Computed values

When Ga-doped stepped Ir(211) (one substitutional dopant in the top plane) is calculated with r²SCAN+rVV10 on rescaled rev-vdW-DF2 geometries (remark: the same calculation in rev-vdW-DF2 missed its lab check on pure metals), the substitutional impurity formation energy (μ_Ga set by gaseous GaH$_{3}$ minus 3/2 H$_{2}$, μ_Ir by bulk solid Ir) is -3.56 eV and the energy of segregation from the corresponding site 4.6 Å deep to this site (negative if favorable) is -1.68 eV.
We ran DFT (r2SCAN) on an In atom (bonded to 6 O; 3.89 Å from the defect) at an O vacancy (charge 0; the missing O was bonded to 1 In and 2 Ga; nearest metals Ga at 1.5 Å, Ga at 1.5 Å, In at 2.3 Å, Ga at 2.7 Å and Ga at 3.5 Å) in a-InGaZnO (In:Ga:Zn = 2:3:1) (remark: not checked against measurements; a learned potential made the glass; with the core hole its sign may differ) and found that its In 1s BE shift (initial state only) vs. mean In BE of the defect-free film is -0.05 eV and its In 1s binding energy shift in the initial-state approximation, relative to the same atom without the defect is -0.01 eV.
We ran r²SCAN-D4/SMD//B3LYP-D4 on the aqueous cleavage of the Si-O bond of Si(OH)2-O in the ring Si(OH)2O(SiH2O) (a cluster model of strained SiO2) by water (3 further explicit waters, in pure water, associative path) (remark: this method missed its lab check; the change with temperature is unreliable) and found that its log10 of the per-bond transition state theory rate in s⁻¹ at 80 °C in pure H2O is 8.6 and its log10 of the per-bond transition state theory rate in s⁻¹ at 160 °C in pure H2O is 7.6.
When the B–Ti pair (neutral atoms, isolated) (lowest state found, referenced to the free atoms) is calculated with scalar-relativistic LDA (remark: not checked against measurements), the pair potential V(r) at r = 1.4 Å is -1.188 eV, the pair potential V(r) at r = 1.5 Å is -2.271 eV and the pair potential V(r) at r = 1.6 Å is -2.855 eV.
We ran PW6B95-D3(BJ)//ωB97X-D3(BJ) on the protolytic elimination of HBr from SiBr$_{4}$ + HCl to form SiBr$_{3}$Cl in the gas phase and found that its heat of reaction ΔH at 298 K is -4.9 kJ mol⁻¹.
When HCl on 1 ML H-capped Ge(110) (one H atop each top Ge) (adsorbed as the whole molecule, 0.74 per square nanometre) is calculated with r²SCAN+rVV10 (remark: not checked against measurements), the binding energy to the surface (negative if bound) is -0.15 eV.
We ran ωB97M-V//ωB97X-D3(BJ) on gaseous Ru(acac)(cod) (name: (acetylacetonato)(1,5-cyclooctadiene)ruthenium) and found that its Ru 4d character of the excess-electron orbital in the relaxed anion is 86 %, its Ru 5s character of the excess-electron orbital in the relaxed anion is 7 % and its root-mean-square (RMS) radius of the orbital occupied by the extra electron in the geometry-optimized anion is 1.3 Å.
When Os incorporated on the Ga sublattice in InGaZnO$_{4}$ in P2/m (Ga and Zn ordered in rows, charge +3, spin 1, about Cs symmetry, nucleus: Zn with 4 O at 1.91 to 2.10 Å, 3.32 Å from the atom with the most spin, mean of 2 alike) is calculated with PBEsol on HSE06 geometries (remark: the isotropic part lacks core polarization), the ⁶⁷Zn isotropic hyperfine interaction A$_{iso}$ is 4.71 MHz and the axial hyperfine parameter b(⁶⁷Zn) (where A∥ = a + 2b) is 0.35 MHz.
We ran r²SCAN+rVV10//rev-vdW-DF2 on the bond scission of adsorbed AlBr$_{2}$ that gives AlBr* and Br* on tungsten (110) (remark: this method puts whole depositions too far uphill; a bond is so stretched that an adsorbate may be little more than its pieces) and found that its reaction energy at infinite separation of the adsorbed species is -0.42 eV.
We ran CCSD(T)//ωB97X-D3(BJ) on the gas-phase dissociative ionization e⁻ + MoMeF → MoF + CH3⁺ + 2 e⁻ (remark: not checked against measurements) and found that its thermodynamic threshold energy at 0 K is 12.23 eV.
We ran RPBE on r²SCAN geometries on the recoil ejection of S from the surface of WS$_{2}$ (monolayer) (S recoil perpendicular to and away from the surface, outermost site, 3 S–W surface bonds, cell area 1.39 nm², 0 K) (remark: not checked against measurements) and found that its energy cost of removing a neutral sulfur atom with all atomic positions fixed is 5.58 eV.
We ran r²SCAN-D4//ωB97X-D3(BJ) on the gas-phase ligand exchange Mo(CH2CHCH2)Cp(CO)2 + AlCl3 → MoCpCl(CO)2 + Al(CH2CHCH2)Cl2 (remark: not checked against measurements) and found that its heat of reaction ΔH at 298 K is 152.3 kJ mol⁻¹.